DFT results

crystal	space group	system	theory	remark	result
cubic Ba$_{2}$InSbO$_{6}$	Fm$\bar{3}$m, #225	wavelength: 266, thickness: 1200, diameter: 40, bias: 3, gap: HSE06, bands: semilocal	a photodiode's simulation (drift-diffusion, with HSE06's gap and AMSET on r²SCAN's bands)	-	photodiode f$_{3dB}$ 11.06 GHz; quantum efficiency at a wavelength of 266 nm 100 %; bandwidth × quantum efficiency 11.06 GHz; saturation current density J$_{sat}$ 1907.3 A/cm²
chalcopyrite CuBSe2	I-42d	wavelength: 355, thickness: 2000, diameter: 80, bias: 5, gap: HSE06, bands: semilocal	a photodiode's simulation (drift-diffusion, with HSE06's gap and AMSET on r²SCAN's bands)	-	photodiode f$_{3dB}$ 10.20 GHz; quantum efficiency at a wavelength of 355 nm 100 %; bandwidth × quantum efficiency 10.20 GHz; saturation current density J$_{sat}$ 773.8 A/cm²
MoO3	P-1	wavelength: 355, thickness: 2000, diameter: 50, bias: 3, gap: HSE06, bands: semilocal	a photodiode's simulation (drift-diffusion, with HSE06's gap and AMSET on r²SCAN's bands)	-	photodiode f$_{3dB}$ 1.67 GHz; quantum efficiency at a wavelength of 355 nm 94 %; bandwidth × quantum efficiency 1.58 GHz; saturation current density J$_{sat}$ 514.6 A/cm²
orthorhombic BaInP$_{2}$N$_{5}$	P2$_{1}$2$_{1}$2$_{1}$, #19	wavelength: 248, thickness: 2000, diameter: 50, bias: 3, gap: HSE06, bands: semilocal	a photodiode's simulation (drift-diffusion, with HSE06's gap and AMSET on r²SCAN's bands)	-	photodiode f$_{3dB}$ 2.08 GHz; quantum efficiency at a wavelength of 248 nm 100 %; bandwidth × quantum efficiency 2.08 GHz; saturation current density J$_{sat}$ 164.3 A/cm²
cubic La$_{3}$In$_{5}$O$_{12}$	Ia$\bar{3}$d, #230	wavelength: 213, thickness: 1200, diameter: 40, bias: 3, gap: HSE06, bands: semilocal	a photodiode's simulation (drift-diffusion, with HSE06's gap and AMSET on r²SCAN's bands)	-	photodiode f$_{3dB}$ 11.73 GHz; quantum efficiency at a wavelength of 213 nm 100 %; bandwidth × quantum efficiency 11.73 GHz; saturation current density J$_{sat}$ 1635.0 A/cm²
rhombohedral aluminum carbide	R$\bar{3}$m, #166	wavelength: 355, thickness: 2000, diameter: 50, bias: 3, gap: HSE06, bands: semilocal	a photodiode's simulation (drift-diffusion, with HSE06's gap and AMSET on r²SCAN's bands)	-	photodiode f$_{3dB}$ 2.63 GHz; quantum efficiency at a wavelength of 355 nm 51 %; bandwidth × quantum efficiency 1.34 GHz; saturation current density J$_{sat}$ 523.2 A/cm²
orthorhombic BaZn$_{2}$Se$_{3}$	Pmn2$_{1}$, #31	wavelength: 355, thickness: 2000, diameter: 80, bias: 5, gap: HSE06, bands: semilocal, shift: 0.9	a photodiode's simulation (drift-diffusion from r²SCAN+rVV10 and HSE06, with an input set by hand)	with an input set by hand	photodiode f$_{3dB}$ 4.21 GHz; quantum efficiency at a wavelength of 355 nm 100 %; bandwidth × quantum efficiency 4.19 GHz; saturation current density J$_{sat}$ 477.6 A/cm²
monoclinic SrSnS$_{2}$	Pm, #6	wavelength: 580, thickness: 500, diameter: 5, bias: 0, gap: HSE06, bands: semilocal	a photodiode's simulation (drift-diffusion, with HSE06's gap and AMSET on r²SCAN's bands)	-	photodiode f$_{3dB}$ 14.45 GHz; quantum efficiency at a wavelength of 580 nm 100 %; bandwidth × quantum efficiency 14.42 GHz; saturation current density J$_{sat}$ 1765.5 A/cm²
Si11As4	C2/m	-	a photodiode's simulation (drift-diffusion, with HSE06's gap and carriers and r²SCAN's spectrum)	-	photodiode f$_{3dB}$ 59.62 GHz; bandwidth × quantum efficiency 10.00 GHz; saturation current density J$_{sat}$ 20094.6 A/cm²; quantum efficiency at a wavelength of 850 nm 17 %
orthorhombic CdGaAsS	Pmn2$_{1}$, #31	wavelength: 530, thickness: 600, diameter: 10, bias: 0.5, gap: HSE06, bands: semilocal	a photodiode's simulation (drift-diffusion, with HSE06's gap and AMSET on r²SCAN's bands)	-	photodiode f$_{3dB}$ 76.37 GHz; quantum efficiency at a wavelength of 530 nm 95 %; bandwidth × quantum efficiency 72.90 GHz; saturation current density J$_{sat}$ 11006.9 A/cm²
monoclinic BaSrMg$_{4}$BiAs$_{3}$	C2/m, #12	wavelength: 580, thickness: 500, diameter: 5, bias: 0, gap: HSE06, bands: semilocal	a photodiode's simulation (drift-diffusion, with HSE06's gap and AMSET on r²SCAN's bands)	-	photodiode f$_{3dB}$ 11.02 GHz; quantum efficiency at a wavelength of 580 nm 98 %; bandwidth × quantum efficiency 10.81 GHz; saturation current density J$_{sat}$ 1448.4 A/cm²
orthorhombic Pd$_{3}$P$_{4}$S$_{2}$	Pbca, #61	wavelength: 630, thickness: 500, diameter: 5, bias: 0, gap: HSE06, bands: semilocal	a photodiode's simulation (drift-diffusion, with HSE06's gap and AMSET on r²SCAN's bands)	-	photodiode f$_{3dB}$ 17.76 GHz; quantum efficiency at a wavelength of 630 nm 99 %; bandwidth × quantum efficiency 17.50 GHz; saturation current density J$_{sat}$ 3927.8 A/cm²
orthorhombic Rb$_{2}$Ce$_{2}$S$_{5}$	Cmce, #64	-	a photodiode's simulation (drift-diffusion, with HSE06's gap and carriers and r²SCAN+rVV10's spectrum)	-	photodiode f$_{3dB}$ 0.64 GHz; bandwidth × quantum efficiency 0.64 GHz; saturation current density J$_{sat}$ 92.8 A/cm²; quantum efficiency at a wavelength of 850 nm 100 %
cubic Bi$_{12}$SnO$_{20}$	I23, #197	-	a photodiode's simulation (drift-diffusion, with HSE06's gap and AMSET on r²SCAN's bands)	-	photodiode f$_{3dB}$ 0.94 GHz; bandwidth × quantum efficiency 0.94 GHz; saturation current density J$_{sat}$ 177.3 A/cm²; quantum efficiency at a wavelength of 248 nm 100 %
rhombohedral ordered GeTe$_{0.5}$Se$_{0.5}$	R3m, #160	wavelength: 670, thickness: 2500, diameter: 30, bias: 5, gap: HSE06, bands: semilocal	a photodiode's simulation (drift-diffusion, with HSE06's gap and AMSET on r²SCAN's bands)	-	photodiode f$_{3dB}$ 6.67 GHz; quantum efficiency at a wavelength of 670 nm 100 %; bandwidth × quantum efficiency 6.67 GHz; saturation current density J$_{sat}$ 1864.8 A/cm²
cubic HfMo$_{2}$O$_{8}$ (hafnium molybdate)	P2$_{1}$3, #198	wavelength: 213, thickness: 1000, diameter: 30, bias: 2, gap: HSE06, bands: semilocal	a photodiode's simulation (drift-diffusion, with HSE06's gap and AMSET on r²SCAN's bands)	-	photodiode f$_{3dB}$ 0.45 GHz; quantum efficiency at a wavelength of 213 nm 100 %; bandwidth × quantum efficiency 0.45 GHz; saturation current density J$_{sat}$ 69.7 A/cm²